Simulation summary

| Formula | Space group | Case | Functional | Remark | Result |
|---|---|---|---|---|---|
| bare Mo(110) | - | band of the symmetric W-C stretch of C bonded to O and W (mixed with the skeletal bend at C bonded to O and W; one mode per cell) at the reacting site after the step W(CO)6 → W(CO)5* + CO*, 1.1 nm² cell | PBEsol | such values missed their lab check in r2SCAN+rVV10; the product may have lower forms | harmonic vibrational wavenumber ν̃ 438 cm⁻¹ |
| otherwise H-passivated (110) surface of Si | - | band of the symmetric C-H stretch of CH3 bonded to Si (one mode per cell) at the reacting site after the step SiH3CH3(g) → SiH2CH3* + H* (at two bonded surface atoms (bare Ge and bare Ge)), cell area 1.3 nm² | rev-vdW-DF2 | the product may have lower forms | harmonic vibrational wavenumber ν̃ 2936 cm⁻¹ |
| tetragonal SnO | - | H_{i}-Na_{Sn} complex, charge 0, C1 symmetry, local vibrational mode: the highest of 3, mainly a stretch of O-H | r2SCAN | - | ω_harm 3375 cm⁻¹; harmonic frequency with the defect's H replaced by D 2457 cm⁻¹; ω_harm (¹⁶O→¹⁸O, one O at 0.98 Å from defect H) 3363 cm⁻¹ |
| α-cristobalite SiO2(101) with a single-silanol density of 4.9 nm⁻² | - | band of the rock of CH2 bonded to C and O (mixed with the O-C stretch of CH2 bonded to C and O; the 2nd highest in wavenumber of 3 such; one mode per cell) at the reacting site after the step O-HfCl3* + glycol → O-HfCl2(OCH2CH2OH)* + HCl (earlier: HfCl4 binds at O-H and loses Cl as HCl), cell area 1.6 nm² | PBEsol | such values missed their lab check in r2SCAN+rVV10; another conformer than in r2SCAN+rVV10; the product may have lower forms | harmonic vibrational wavenumber ν̃ 850 cm⁻¹ |
| InP | - | V_{In}-N_{P} complex, charge -3, C3v symmetry, local vibrational mode: the highest of 2, 2-fold degenerate | RPBE at r2SCAN's lattice | - | ω_harm (64-site cell, 1 k-point) 545 cm⁻¹ |
| bare Ru(0001) | - | band of the symmetric C-H stretch of CH2 bonded to C and three Ru (one mode per cell) at the reacting site after the step ZnEt* → Zn* + Et* (earlier: ZnEt2 dissociates at its bond to Et), 1.0 nm² cell | r2SCAN+rVV10 | such values missed their lab check in r2SCAN+rVV10; the product may have lower forms | harmonic vibrational wavenumber ν̃ 2380 cm⁻¹; harmonic band position after H → D exchange 1728 cm⁻¹ |
| β-Si3N4(0001) with 6.0 NH2 and 6.0 NH per nm² | - | band of the Mo-N stretch of N bonded to Mo and Si (mixed with the twist of NH2 bonded to two Si; Si-N stretch of N bonded to Mo and Si; one mode per cell) at the reacting site after the step N-MoF5* + N2H4 → N-MoF4(NHNH2)* + HF (earlier: MoF6 binds at N-H and loses F as HF; one surface proton had also moved), 1.5 nm² cell | rev-vdW-DF2 | such values missed their lab check in r2SCAN+rVV10; the product may have lower forms | harmonic vibrational wavenumber ν̃ 1065 cm⁻¹ |
| ordered Hf0.5Zr0.5O2 | Pc | O_{i}-Si_{Hf} complex, polar orthorhombic phase, Hf and Zr in alternate (001) planes, charge -2, at a 3-fold site of O, C1 symmetry, local vibrational mode: the 2nd highest of 3 found about its light atoms, mainly a stretch of O-Si | HSE06 at r2SCAN's lattice | its lab check passed, but had no case like this; may lie within the host's longitudinal optical band | ω_harm 839 cm⁻¹ |
| Ge | - | Sn_{Ge}-N_{Ge} complex, at the measured lattice, charge 0, C3v symmetry, local vibrational mode: the highest of 2 | r2SCAN | - | ω_harm 406 cm⁻¹; ω_harm (64-site cell, 1 k-point) 425 cm⁻¹; ν̃_harm (¹⁴N → ¹⁵N at the defect's N) 393 cm⁻¹ |
| hydroxylated bixbyite In2O3(111) slab carrying 3.4 bridge-bonded OH per nm² | - | band of the antisymmetric Hf-Cl stretch of Cl bonded to Hf (mixed with the antisymmetric In-O stretch of O bonded to Hf and three In; the higher in wavenumber of 2 such; one mode per cell) at the reacting site after the step O-H* + HfCl4 → O-HfCl3* + HCl, cell area 1.8 nm² | r2SCAN+rVV10 | such values missed their lab check in r2SCAN+rVV10; the product may have lower forms; less sure, as it couples to atoms that were held | harmonic vibrational wavenumber ν̃ 372 cm⁻¹; harmonic band position after H → D exchange 357 cm⁻¹ |
| (0001) face of 4H-SiC with each surface silicon capped by a single OH group | - | band of the Si-O stretch of OH bonded to Si (mixed with the rock of CH3 bonded to Si; 2 modes per cell) at the reacting site after the step O-H* + SiMe3(NMe2) → O-SiMe3* + HNMe2, cell area 1.0 nm² | r2SCAN+rVV10 | an idealized termination; the product may have lower forms | harmonic vibrational frequency (intensity-weighted average) 868 cm⁻¹; harmonic band position after H → D exchange 810 cm⁻¹ |
| hydroxylated β-Ga2O3(010), with 5.8 terminal OH and 5.8 bridging OH per nm² | - | band of the bend of OH bonded to two Ga (mixed with the Ga-O stretch of OH bonded to Ga; the 6th highest in wavenumber of 6 such; 2 modes per cell), 1.4 nm² cell | rev-vdW-DF2 | such values missed their lab check in r2SCAN+rVV10 | harmonic vibrational frequency (intensity-weighted average) 663 cm⁻¹ |
| hydroxylated m-HfO2(-111) with 2.3 terminal and 2.3 bridging OH groups per nm² | - | band of the bend of OH bonded to Al and Hf (the higher in wavenumber of 2 such; one mode per cell) at the reacting site after the step O-H* + AlEt3 → O-AlEt2* + C2H6, cell area 1.3 nm² | PBEsol | such values missed their lab check in r2SCAN+rVV10; the product may have lower forms | harmonic vibrational wavenumber ν̃ 917 cm⁻¹ |
| cubic Y2O3 | Ia-3 | Al on Y's site next to N on O's site, charge +4, C1 symmetry, local vibrational mode: the highest of 6 | r2SCAN | its lab check passed, but had no case like this | ω_harm 1189 cm⁻¹; ν̃_harm (¹⁴N → ¹⁵N at the defect's N) 1165 cm⁻¹; ω_harm (¹⁶O→¹⁸O, one O at 1.33 Å from defect N) 1171 cm⁻¹ |
| wurtzite GaN | P63mc | B on Ga's site next to Be on Ga's site, charge 0, Cs symmetry, local vibrational mode: the 10th highest of 11, in a phonon gap | r2SCAN | its lab check passed, but had no case like this | ω_harm 438 cm⁻¹; harmonic vibrational frequency with the defect's ¹¹B replaced by ¹⁰B 440 cm⁻¹ |
| bare rhodium (111) substrate | - | band of the antisymmetric deformation of CH3 bonded to In (4 modes per cell) at the reacting site after the step InMe3 → InMe2* + Me*, cell area 1.0 nm² | rev-vdW-DF2 | such values missed their lab check in r2SCAN+rVV10; the product may have lower forms | harmonic vibrational frequency (intensity-weighted average) 1385 cm⁻¹ |